Nb12Mn3Sn [Fm-3], (111) surface by r²SCAN => work function φ 3.9 eV
Cu$_{2}$F$_{12}$Ni$_{2}$Sr(100) surface [No. 201] by r2SCAN+U => work function φ 7.7 eV
Cs2SbBr6 [Fm-3m], (111) surface by r²SCAN => work function φ 5.4 eV
Mn$_{3}$NSn(130) surface [No. 63] by r²SCAN => work function φ 4.2 eV
LuRu(110) surface [No. 221] by r²SCAN => work function φ 4.0 eV
BeCo$_{2}$(312) surface [No. 140] by r²SCAN => work function φ 4.6 eV
Al$_{12}$Mo(111) surface [No. 204] by r²SCAN => work function φ 4.3 eV
PbSn2 [C2/m], (011) surface by r²SCAN => work function φ 3.9 eV
Ge$_{7}$Ru$_{3}$(110) surface [No. 229] by r²SCAN => work function φ 4.5 eV
Zr2TaTc2C3 [I4/mmm], (110) surface by r²SCAN => work function φ 4.0 eV
Co$_{3}$Ni$_{4}$Pt(201) surface [No. 123] by r²SCAN => work function φ 5.0 eV
SiTa$_{2}$W(310) surface [No. 133] by r²SCAN => work function φ 4.0 eV